SmRuAsO [No. 129] was studied in DFT-r2SCAN, where its E_f equals -2.05 eV/atom. K4UO2(PO4)2 [No. 137] was studied in DFT-r2SCAN, where its rms vibrational amplitude of potassium along a single axis at T = 298 K equals 0.145 angstrom, its rms vibrational amplitude of uranium along a single axis at T = 298 K equals 0.073 angstrom, its rms vibrational amplitude of phosphorus along a single axis at T = 298 K equals 0.095 angstrom and its rms vibrational amplitude of oxygen along a single axis at T = 298 K equals 0.138 angstrom.